| Crystal | Space group | System | Functional | Spin-up minus spin-down electron count in the atom's Voronoi cell [electrons] |
|---|---|---|---|---|
| 3C-silicon carbide | F4̄3m | Cᵢ, 3C polytype, charge +1, spin 1/2, about D2 symmetry, nucleus: C with 1 C at 1.31 Å and 2 Si at 1.83 Å, part of the defect and with the most spin, mean of 2 alike | r²SCAN on HSE06 geometries | 0.358 |
| silicon | - | Al(Si)–Coᵢ complex, charge 0, spin 1, about C3v symmetry, nucleus: Co with 1 Al at 2.42 Å and 9 Si at 2.47 to 2.77 Å, part of the defect and with the most spin | r²SCAN on HSE06 geometries | 1.619 |
| β-silicon nitride | - | Va(Si), charge 0, spin 1, about Cs symmetry, nucleus: Si with 4 N at 1.71 to 1.74 Å, 1.71 Å from the atom with the most spin, mean of 2 alike | PBEsol on HSE06 geometries | 0.004 |
| m-hafnium oxide | - | Hfᵢ, charge -1, spin 1/2, about C1 symmetry, nucleus: Hf with 7 O at 2.04 to 2.25 Å, 5.16 Å from the atom with the most spin | r²SCAN on HSE06 geometries | 0.013 |